DFT results

GaAs in F-43m, No. 216, constant hydrostatic P = −2 GPa, tension ∥ [100], other σij relaxed, σ and ε referenced to the state under P alone; r2SCAN meta-GGA; Ga-As bond length (most elongated bond of this type) under a tensile strain of 27.5% 2.671 Å; Ga-As bond length (most elongated bond of this type) under a tensile strain of 30% 2.692 Å; Ga-As bond length (most elongated bond of this type) under a tensile strain of 32.5% 2.713 Å; Ga-As bond length (most elongated bond of this type) under a tensile strain of 35% 2.732 Å; Ga-As bond length (most elongated bond of this type) under a tensile strain of 37.5% 2.745 Å